First-principles data

[Boltzmann equation in r2SCAN+rVV10] Ge₃Te₄ (R-3m), temperature: 300: average frequency-normalised phonon broadening at room temperature from r2SCAN including dispersion interactions = 2.9 %, ratio of coherence conductivity κ_c to total lattice thermal conductivity κ_L at room temperature (BTE with the r2SCAN functional) = 10.15 %